Calculated properties

Q: What does r²SCAN give for an aluminum–beryllium defect pair (Al_Ga–Be_Ga) in alpha-gallium mononitride (defect charge of -1)?
A: The Bader charge of Ga (one atom 3.5 Å from the defect's centre) is 1.60 e, the Bader charge of Ga (one atom 3.9 Å from the defect's centre) is 1.60 e, the Bader charge of Ga (one atom 4.5 Å from the defect's centre) is 1.60 e and the Bader charge of N (one atom 4.6 Å from the defect's centre) is -1.61 e.